{"formula": "CH3CH2NH2/CoSi2(110) with mixed Co/Si termination", "xc": "rev-vdW-DF2", "remark": "this method missed its lab check", "adsorption energy E_ads (negative = bound) [eV]": -1.26, "formation energy relative to CH4(g), NH3(g) and H2(g) [eV]": 0.32}
{"formula": "AlH2Cl adsorbed on the Al-terminated NiAl(100) surface", "xc": "r²SCAN+rVV10//rev-vdW-DF2", "remark": "the same calculation in rev-vdW-DF2 missed its lab check", "adsorption energy E_ads (negative = bound) [eV]": -2.98, "formation energy (reference species: Al(s), HCl(g), H2(g)) [eV]": -3.08}
{"formula": "CH4 adsorption on Si(100)-2×1 with a single Br on each atom of every dimer", "case": "coverage 0.85 per nm², intact", "xc": "RPBE-D3//r²SCAN+rVV10", "remark": "not checked against measurements", "adsorption energy (negative if bound) [eV]": -0.13}
{"formula": "Zn(C2H5)2 adsorbed on W(110)", "xc": "optB88-vdW//rev-vdW-DF2", "remark": "the same calculation in rev-vdW-DF2 missed its lab check; some starts fell apart, so it may be short-lived", "adsorption energy E_ads (negative = bound) [eV]": -1.80, "formation energy (reference species: Zn(s), CH4(g), H2(g)) [eV]": 1.90}